DFT results

FeCu4S4 in I-42m, Sn substituting for Fe, 1 in 4 / MS1 (remark: doubtful: it includes the strain energy of another functional's geometry) / substitution energy E$_{sub}$ 1.8 eV
Sr$_{2}$Pd$_{2}$Ga, slab cut parallel to the (100) plane, film thickness ~10 Å, plane indexed on the ordered lattice, Eu replacing the outermost Sr atoms / GGA-PBEsol / spin polarization around the Fermi energy 56.23 % / max. atomic spin moment m$_{s}$ 6.852 μB
SeS$_{2}$ (selenium disulphide) in P1, No. 1, substitutional Ga impurity at the Se site (site 1 of 2), 1-in-12 replacement / rVV10 / substitution energy E$_{sub}$ 0.0 eV
Hg$_{3}$AsS$_{4}$Br in P6$_{3}$mc, No. 186 / r²SCAN / a 7.505 angstrom / c lattice constant 9.627 angstrom; vs expt.: a = 7.43, c = 9.364 Å (hexagonal)
Ta$_{6}$S$_{11}$Br in P3, No. 143, widely separated impurity pair / r²SCAN+D3(BJ) / d$_{min}$(Br–Br) 6.879 angstrom
chalcopyrite copper indium selenide, substitutional Ru impurity at the In site, 1-in-8 replacement / r²SCAN+D3(BJ) / total spin magnetic moment of the cell 1 μB / max. atomic spin moment m$_{s}$ 0.860 μB
Mg$_{2}$CdZnS$_{4}$ in I-42m, No. 121, substitutional Ga impurity at the Cd site, 1-in-4 replacement / r²SCAN / substitution energy E$_{sub}$ 1.4 eV
MnTa$_{2}$S$_{6}$ in C2/m, No. 12 / rVV10 / average interlayer distance d 5.990 angstrom
BaSr, slab cut parallel to the (001) plane, approximately 10 Å thick, with Ca on the outermost Sr sites / HSE / computed band gap 0.0 eV
HgZn$_{2}$S$_{3}$(100) in Imm2, No. 44, film 5.8 angstroms in thickness / HSE / surface energy per unit area 0.4 J/m^2
Cd$_{25}$Fe$_{2}$S$_{27}$ in Imm2, No. 44, two dopants in close proximity / HISS / total spin magnetic moment of the cell 8 μB / max. atomic spin moment m$_{s}$ 3.662 μB
HgGa$_{2}$Se$_{3}$Te in P1, No. 1, neutral vacancy on the Te sublattice, supercell of 35 atoms / HSE / mean radial displacement of the defect's first coordination shell (positive outward) -0.346 angstrom / largest atomic shift in the host crystal 1.466 angstrom
Ca$_{2}$PtAl$_{3}$ in P6$_{3}$/mmc, No. 194 / r²SCAN+SOC / electronic DOS in a window of about ±0.4 eV centered on the Fermi energy 0.325 states/eV per atom
InGaSTe in P-6m2, Sb substituting for Te, 1 in 8 / TPSSh (remark: doubtful) / total spin magnetic moment of the cell 0.001 μB / max. atomic spin moment m$_{s}$ 0.001 μB
Cu$_{5}$Al$_{11}$ in P4mm, No. 99, substitutional Pt impurity at the Cu site (site 2 of 5), doped with 10% platinum / HSE / electronic DOS in a window of about ±0.4 eV centered on the Fermi energy 0.290 states/eV per atom
Ti$_{2}$Au(001) in I4/mmm, No. 139, film 5.6 angstroms in thickness / r²SCAN / surface energy per unit area 2.9 J/m^2
La$_{2}$Ni$_{3}$AlGe$_{4}$ in C222, No. 21, substitutional In impurity at the Ge site (site 1 of 3), 1-in-12 replacement / v2-sregTM / electronic DOS in a window of about ±0.4 eV centered on the Fermi energy 0.436 states/eV per atom
Ca$_{4}$In$_{3}$(11-20) in R-3, No. 148, film 14.5 angstroms in thickness / optPBE-vdW (remark: doubtful: it includes the strain energy of another functional's geometry) / surface energy per unit area 0.7 J/m^2
Au$_{2}$Ag in I4/mmm, No. 139, neutral vacancy on the Ag sublattice, supercell size: 27 atoms, chemical potential limit: Ag-rich / optPBE-vdW (remark: doubtful: it includes the strain energy of another functional's geometry) / E$_{f}$ 0.4 eV
Pt$_{3}$AuZn$_{2}$ in P4/mmm, No. 123 / r²SCAN / a 2.860 angstrom / c lattice constant 10.92 angstrom / theoretical density 16.97 g/cm3 / average distance from each atom to its closest neighbor 2.669 angstrom / minimum distance between any two atoms 2.622 angstrom
Au$_{5}$CuBi$_{4}$, slab cut parallel to the (110) plane, ~12 Å thick / GGA-PBEsol / a 5.951 angstrom / unit-cell parameter b 12.15 angstrom / average distance from each atom to its closest neighbor 2.691 angstrom / thickness t measured between outermost atomic centres 10.68 angstrom
Ba$_{6}$S$_{5}$Te in C2/m, No. 12, neutral vacancy on the S sublattice (site 3 of 3), supercell of 36 atoms / r²SCAN (remark: doubtful: the moment doesn't fit the electron count, so bands are partly filled on this k-mesh) / total spin magnetic moment of the cell 0.946 μB / max. atomic spin moment m$_{s}$ 0.030 μB
Ba$_{4}$AgZn in P4/mmm, No. 123, substitutional Cd impurity at the Zn site, 1-in-4 replacement / PET-OMat-S (machine-learned potential) / substitution energy E$_{sub}$ -0.2 eV
SnGePt$_{2}$O$_{8}$ in Immm, No. 71 / BEEF-vdW (remark: doubtful: the cell and its end members may not have kept one structure) / E$_{mix}$ (ref. SnPtO$_{4}$ and GePtO$_{4}$, both Cmmm) 12.98 meV/atom
Li$_{4}$CuCl$_{5}$ in R3m, No. 160, neutral vacancy on the Cl sublattice (site 4 of 5), supercell of 40 atoms / HSE / computed energy of the lowest unoccupied state relative to the highest occupied state 1.146 eV / total spin magnetic moment of the cell 1 μB / max. atomic spin moment m$_{s}$ 0.040 μB
Co$_{3}$Cu in P-6m2, No. 187, substitutional Al impurity at the Co site (site 2 of 4), doped with 16.7% aluminum / GGA-PBEsol (remark: doubtful) / a 2.515 angstrom / c lattice constant 15.95 angstrom / average distance from the dopant site to its 12 nearest neighbors 2.471 angstrom / relative change in mean atomic volume 2.862 %
CsKCdSn in Amm2, No. 38, neutral Cs self-interstitial, 32-atom simulation cell, with respect to the elemental phases / HSE (remark: doubtful: it includes the strain energy of another functional's geometry) / E$_{f}$ 1.0 eV
Co4Al3Ga5 in P-43m / HSE / computed band gap 0.0 eV
InNbO4 in P2/c / DD-r²SCANH / computed maximum gap around the Fermi energy 5.549 eV / computed energy of the lowest unoccupied state relative to the highest occupied state 5.549 eV
V$_{2}$MoSi(110) in Ama2, No. 40, film 7.7 angstroms in thickness / r²SCAN / work function 4.2 eV
Zn$_{2}$GeSiN$_{4}$ in Pm, No. 6 / r²SCAN / computed maximum gap around the Fermi energy 1.151 eV / computed energy of the lowest unoccupied state relative to the highest occupied state 1.151 eV
VPt3S4Se4, Fe substituting for Pt (next to 3 S and 3 Se) in a sheet, 1 in 9 / r²SCAN+rVV10 / total spin magnetic moment of the cell 5.003 μB / max. atomic spin moment m$_{s}$ 2.121 μB